DFT results

| Crystal | Symmetry | Theory | Result |
|---|---|---|---|
| rhombohedral Pt2Ti9N8 | R-3m | r²SCAN, harmonic | r2SCAN wavenumber of the lowest Γ-point optical phonon (negative when imaginary) 42 1/cm; largest vibrational wavenumber at the Brillouin-zone centre (r2SCAN, LO shift omitted) 601 1/cm; lowest cell-doubling phonon frequency (r2SCAN, negative if imaginary) 25 1/cm; wavenumber of the largest imaginary mode at the r²SCAN level (written as negative, 0 if absent) 0 1/cm; maximum phonon frequency (r2SCAN) 608 1/cm; average phonon frequency (r2SCAN) 360 1/cm |
| orthorhombic V3GaC | Cmcm | r²SCAN, harmonic | r2SCAN wavenumber of the lowest Γ-point optical phonon (negative when imaginary) 133 1/cm; largest vibrational wavenumber at the Brillouin-zone centre (r2SCAN, LO shift omitted) 699 1/cm; lowest cell-doubling phonon frequency (r2SCAN, negative if imaginary) 62 1/cm; wavenumber of the largest imaginary mode at the r²SCAN level (written as negative, 0 if absent) 0 1/cm; maximum phonon frequency (r2SCAN) 699 1/cm; average phonon frequency (r2SCAN) 317 1/cm |
| rhombohedral LiCa3AlAs2S2 | R3m | r²SCAN+rVV10, harmonic | r2SCAN wavenumber of the lowest Γ-point optical phonon (negative when imaginary) 83 1/cm; largest vibrational wavenumber at the Brillouin-zone centre (r2SCAN, LO shift omitted) 440 1/cm; lowest cell-doubling phonon frequency (r2SCAN, negative if imaginary) 43 1/cm; wavenumber of the largest imaginary mode at the r²SCAN level (written as negative, 0 if absent) 0 1/cm; maximum phonon frequency (r2SCAN) 464 1/cm; average phonon frequency (r2SCAN) 217 1/cm |
| orthorhombic LuHf2ZrN5 | Cmcm | r²SCAN, harmonic | r2SCAN wavenumber of the lowest Γ-point optical phonon (negative when imaginary) 50 1/cm; largest vibrational wavenumber at the Brillouin-zone centre (r2SCAN, LO shift omitted) 759 1/cm; lowest cell-doubling phonon frequency (r2SCAN, negative if imaginary) 32 1/cm; wavenumber of the largest imaginary mode at the r²SCAN level (written as negative, 0 if absent) 0 1/cm; maximum phonon frequency (r2SCAN) 759 1/cm; average phonon frequency (r2SCAN) 350 1/cm |
| Ru4Zn2Si3 | I4/mmm | r²SCAN, harmonic | r2SCAN wavenumber of the lowest Γ-point optical phonon (negative when imaginary) 37 1/cm; largest vibrational wavenumber at the Brillouin-zone centre (r2SCAN, LO shift omitted) 437 1/cm; lowest cell-doubling phonon frequency (r2SCAN, negative if imaginary) -48 1/cm; wavenumber of the largest imaginary mode at the r²SCAN level (written as negative, 0 if absent) -48 1/cm; maximum phonon frequency (r2SCAN) 440 1/cm |
| trigonal CuCdZnTe3 | P-3m1 | r²SCAN+rVV10, harmonic | r2SCAN wavenumber of the lowest Γ-point optical phonon (negative when imaginary) -27 1/cm; largest vibrational wavenumber at the Brillouin-zone centre (r2SCAN, LO shift omitted) 183 1/cm; lowest cell-doubling phonon frequency (r2SCAN, negative if imaginary) -27 1/cm; wavenumber of the largest imaginary mode at the r²SCAN level (written as negative, 0 if absent) -27 1/cm; maximum phonon frequency (r2SCAN) 190 1/cm |
| rhombohedral Cs10Si4Te3 | R3m | r²SCAN+rVV10, harmonic | r2SCAN wavenumber of the lowest Γ-point optical phonon (negative when imaginary) 24 1/cm; largest vibrational wavenumber at the Brillouin-zone centre (r2SCAN, LO shift omitted) 508 1/cm; lowest cell-doubling phonon frequency (r2SCAN, negative if imaginary) 17 1/cm; wavenumber of the largest imaginary mode at the r²SCAN level (written as negative, 0 if absent) 0 1/cm; maximum phonon frequency (r2SCAN) 508 1/cm; average phonon frequency (r2SCAN) 98 1/cm |
| tetragonal Ir2GaAl | P4/mmm | r²SCAN, harmonic | r2SCAN wavenumber of the lowest Γ-point optical phonon (negative when imaginary) 106 1/cm; largest vibrational wavenumber at the Brillouin-zone centre (r2SCAN, LO shift omitted) 301 1/cm; lowest cell-doubling phonon frequency (r2SCAN, negative if imaginary) 83 1/cm; wavenumber of the largest imaginary mode at the r²SCAN level (written as negative, 0 if absent) 0 1/cm; maximum phonon frequency (r2SCAN) 385 1/cm; average phonon frequency (r2SCAN) 186 1/cm |